First-principles data

Fe<sub>13</sub>Y<sub>3</sub>B<sub>2</sub> [P6/mmm]
functional: DFT (r2SCAN)
magnetization: 1.35 T
spin polarization at the Fermi level: -29 %